Crystal  Symmetry  System  Theory  Remark  Result
α-Al$_2$O$_3$  No. 167  Ga–Zn complex (GaAl–ZnAl), charge 0, spin 1/2, about C1 symmetry, nucleus: O with 4 Al at 1.87 to 2.01 Å, 2.52 Å from the atom with the most spin  PBEsol on HSE06 geometries  HSE06, which gave the structure, may spread the hole too far  isotropic ¹⁷O hyperfine coupling a -8.26 MHz; axial ¹⁷O hyperfine coupling b (A∥ = a + 2b) -17.0 MHz; quadrupole coupling eQVzz/h of ¹⁷O -1.08 MHz; net spin on the atom (in its Voronoi cell) 0.105 electrons
wurtzite GaN  P63mc  B on Ga's site next to B on Ga's site, charge +1, C1 symmetry, local vibrational mode: the 10th highest of 13 found about its light atoms, in a phonon gap  r2SCAN  further local modes may be missing  share of the mode's kinetic energy (on an N 1.52 Å from the defect's B, the higher in share of 2 such) 0.26; share of the mode's kinetic energy (on an N 1.52 Å from the defect's B, the lower in share of 2 such) 0.23; share of the mode's kinetic energy (on the defect's B with the shorter distance to its nearest N) 0.19; share of the mode's kinetic energy (on an N 1.53 Å from the defect's B) 0.12
interstitial H in amorphous In-W-Zn oxide (In:W:Zn = 3:1:2)  -  mean over samples, Fermi level at the conduction band minimum, against ½H2  DD-PBE0  a learned potential made the glass; not checked against measurements; single trapped electrons weren't searched, and may be lower in hybrids  formation energy at the most stable site (charge +1) -0.33 eV; formation energy at the most stable site (charge -1, counting only the hydride at -1) -0.31 eV
monoclinic tungsten oxide (WO$_3$)  No. 14  Mn incorporated on the W sublattice (MnW)  HSE06  less sure for a partly filled d or f shell; the carriers may be the host's own; the host's gap is unsure; a less sure level; this method missed its lab check  transition level above valence band (-2/-4) 2.28 eV; transition level below conduction band (-2/-4) 0.88 eV
tetragonal intermetallic CuAl$_2$  No. 140  randomly distributed substitutional Pd on Cu sites, concentration 9% on the copper sublattice, 2.9 per 100 sites overall  PBEsol  -  typical distance from Pd to the nearest Pd 4.72 Å; typical distance from Pd to the nearest Cu 2.50 Å; typical distance from Pd to the nearest Al 2.57 Å; typical distance from Cu to the nearest Cu 2.42 Å; typical distance from Cu to the nearest Al 2.54 Å; typical distance from Al to the nearest Al 2.71 Å
fluorine diffusion in the W lattice  -  -  PBEsol  the same calculation in r2SCAN missed its lab check  migration barrier of the interstitial F 0.36 eV
In-Ga-Zn oxide (amorphous, 1:2:1 metal atomic ratio)  -  Zn atom (bonded to 5 O; 3.41 Å from the defect) at an O vacancy (charge +2; the missing O was bonded to 1 In, 1 Ga and 1 Zn; nearest metals Ga at 1.9 Å, Zn at 2.1 Å, In at 3.0 Å, In at 3.1 Å and In at 3.4 Å)  HSE06 on r²SCAN geometries  such values missed their lab check; a learned potential made the glass; the structure isn't a minimum in HSE06; includes a lasting rearrangement of the glass  quadrupole coupling C_Q of ⁶⁷Zn -11.7 MHz
single-layer AlInSSe$_2$ with the α-In$_2$Se$_3$ structure, layer sequence Se–Al–S–In–Se from the bottom  -  polar form with its fourfold metal at the bottom, uniform polarization reversal at fixed lattice, starting from fourfold metal below and sixfold above, s = path length over all atoms  r²SCAN+rVV10  not checked against measurements  electrostatic potential step at s = 2.34 Å (vacuum above minus below) -0.08 V; electrostatic potential step at s = 2.63 Å (vacuum above minus below) 0.45 V; electrostatic potential step at s = 3.03 Å (vacuum above minus below) 1.14 V; electrostatic potential step at s = 3.44 Å (vacuum above minus below) 1.45 V; electrostatic potential step at s = 3.82 Å (vacuum above minus below) 1.60 V; electrostatic potential step at s = 4.16 Å (vacuum above minus below) 1.71 V
InMe3 adsorbed on zinc-blende ZnS(110), with one H2S for each top Zn, a third of them split into SH and H  -  coverage 0.82 per nm², intact  RPBE-D3//r²SCAN+rVV10  not checked against measurements  adsorption energy (negative if bound) -0.69 eV
system of one C atom and an unsupported 1H-WSe$_2$ monolayer with one vacant Se site in its upper face  -  -  RPBE-D3(0) on r²SCAN+rVV10 geometries  barely checked against measurements  binding energy (at its deepest site, against the free atom, positive if bound) 7.31 eV
layered hexagonal (held flat) AlN with Zr on 6.25% of the cation sites and compensating vacancies on 2.08% of the cation sites  -  clamped to the wurtzite phase's (0001) plane at -3% biaxial strain, one quasi-random Al44Zr3N48 cell  HSE06 on r²SCAN+rVV10 geometries  not checked against measurements  energy relative to the wurtzite film 543.0 meV per formula unit
cleavage of Ge-O in Ge(OH)F$_2$-OSiH$_3$ by aqueous H$_2$O$_2$, keeping the H$_2$O$_2$ O-O bond, cluster model of the SiGe oxide  -  associative pathway, 3 additional explicit waters, etchant concentration 1 mol/L  ωB97M-V/C-PCM//B3LYP-D4  this method missed its lab check; in ωB97M-V/SMD it lies below a neighboring minimum, so is no barrier from that side  Gibbs energy of the second transition state relative to the separated reactants (H transfer, 25 °C) 11.2 kJ/mol
amorphous In-Ga-O with In:Ga = 3:1  -  54 In atoms, sample 5, generated by quenching, no defect introduced  LAK on r²SCAN geometries  such values missed their lab check, which had only other elements; a learned potential made the glass  mean size of the quadrupole coupling C_Q of ¹¹⁵In (over all) 193 MHz; mean size of the quadrupole coupling C_Q of ¹¹⁵In (over the 16 bonded to 5 O) 211 MHz; mean size of the quadrupole coupling C_Q of ¹¹⁵In (over the 34 bonded to 6 O) 185 MHz; mean size of the quadrupole coupling C_Q of ¹¹⁵In (over the 3 bonded to 7 O) 147 MHz
bixbyite In2O3  Ia-3  Mo on In's site next to interstitial O, charge +1, on the In site with 6 O at 2.13 to 2.23 Å, atom: Mo with 7 O at 1.80 to 2.41 Å, part of the defect  r²SCAN ΔSCF  such values missed their lab check, which had only other elements  initial-state part of the Mo 3d shift (relative to Mo on In's site at charge +3) -0.79 eV
molybdenite (MoS$_2$)  No. 194  N–W complex (NS–WMo), 2H polytype, at the measured lattice, charge 0, Cs symmetry, local vibrational mode: the 3rd highest of 3  r2SCAN  -  share of the mode's kinetic energy (on the defect's N) 0.93; share of the mode's kinetic energy (on a Mo 2.02 Å from the defect's N, the higher in share of 2 such) 0.03; share of the mode's kinetic energy (on a Mo 2.02 Å from the defect's N, the lower in share of 2 such) 0.02; angle of the motion from the c axis (for the defect's N) 87 degrees
reaction MoHCp(CO)3* → MoH(CO)3* + (Cp)* on Mo(110) precovered with 1.7 (Cp) per nm²  -  in-plane cell area 1.75 nm²  harmonic transition-state theory on optB88-vdW//rev-vdW-DF2  the same calculation in rev-vdW-DF2 missed its lab check on clean surfaces' barriers; only an estimate, as no saddle converged; may be too fast, as any rise to the separated fragments isn't counted  log10 of the reaction probability per collision from the gas (300 °C, if the layer doesn't block it) 0.0
P21/c monoclinic phase of HfO$_2$ with Nd dopants at 6.25% of cation sites and charge-neutralizing O vacancies at 1.56% of sites  -  coherent with the (001) plane of the polar phase at 0% biaxial strain, in its own most stable orientation, one SQS supercell (Hf$_{30}$Nd$_2$O$_{63}$)  r²SCAN+rVV10  -  effective coordination number of Nd 6.2; mean bond length of Nd 2.315 Å; effective coordination number of Hf 6.6; mean bond length of Hf 2.125 Å; effective coordination number of O 3.4; mean bond length of O 2.131 Å
Sc-doped, O-deficient tetragonal HfO$_2$ (P42/nmc) with Sc on 12.5% of cation sites and compensating vacancies on 3.12% of O sites  -  coherent with the (001) plane of the polar phase at +2% biaxial strain, in its own most stable orientation, one SQS supercell (Hf$_{28}$Sc$_4$O$_{62}$)  r²SCAN+rVV10  this method missed its lab check; the tetragonal cell is distorted, and is tetragonal only on average  energy relative to the polar Pca21 film 17.1 meV per formula unit
the transition state of the gas-phase abstraction Hf(N(CH3)2)3Cp + CH3 → Hf(CH3NCH2)(N(CH3)2)2Cp + CH4  -  doublet path  ωB97X-D3(BJ)  -  C-H distance (breaking bond) 1.25 Å; C-H Mayer bond order (breaking bond) 0.64; C-H distance (forming bond) 1.51 Å; C-H Mayer bond order (forming bond) 0.39
c-Si (Fd-3m) containing 1.5×10²¹ Zn atoms per cm³ on lattice sites (3.12 at.%)  -  neutral dopants in a periodic supercell, lattice constants fixed at the undoped r2SCAN values, -43m site symmetry  r2SCAN  not checked against measurements  mean nearest-neighbor distance of Zn 2.384 Å; displacement of Zn from the lattice site 0.00 Å; mean nearest-neighbor distance of the replaced atom in the undoped host 2.357 Å
superlattice of alternating (001) layers of perovskite BaTiO$_3$ and BaZrO$_3$  -  2 and 2 cation planes in turn, stress-free, space group Pnc2  r²SCAN+rVV10  not checked against measurements  share of O in the valence band edge 0.99; share of Ti in the conduction band edge 0.75; share of Zr in the conduction band edge 0.15; share of O in the conduction band edge 0.08
O vacancy with added N near the amorphous HfO$_2$/amorphous SiO$_2$ interface  -  distance from interface 1 into the amorphous HfO$_2$: 0.3 Å  HSE06  one site in one model; a lower structure may be missing; not checked against measurements  passivation reaction energy (negative if exothermic) exchanging atoms with N2 molecules (Fermi level at mid-gap of amorphous HfO2) -0.38 eV; passivation reaction energy (negative if exothermic) from NH3, releasing 3/2 H2 (Fermi level at mid-gap of amorphous HfO2) 0.74 eV
gaseous Co(CO)2(NO)(py)  -  name: dicarbonyl(nitrosyl)(pyridine)cobalt  G0W0@ωB97X-D3(BJ)//ωB97X-D3(BJ)  not checked against measurements; spin-contaminated  binding energy of occupied level 31 (counted from the highest, with levels of like energy grouped) 19.8 eV; binding energy of occupied level 32 (counted from the highest, with levels of like energy grouped) 21.3 eV; binding energy of occupied level 33 (counted from the highest, with levels of like energy grouped) 21.5 eV; binding energy of occupied level 34 (counted from the highest, with levels of like energy grouped) 25.0 eV; binding energy of occupied level 35 (counted from the highest, with levels of like energy grouped) 26.0 eV; binding energy of occupied level 36 (counted from the highest, with levels of like energy grouped) 30.0 eV
otherwise clean InP(110)  -  reaction Ga(C2H5)2* → GaC2H5* + H* + C2H4(g) (β-hydride elimination; the group's β H atom goes to a surface In atom that is bonded to its site) at two bonded surface atoms (In-H and P-Ga(C2H5)2), 1.47 nm² cell  HSE06-D3(BJ)//r²SCAN+rVV10  not checked against measurements  reaction energy (to the separated products) 2.07 eV; reaction energy (to the adsorbed products, before desorption) 1.71 eV; desorption energy of the gaseous product 0.36 eV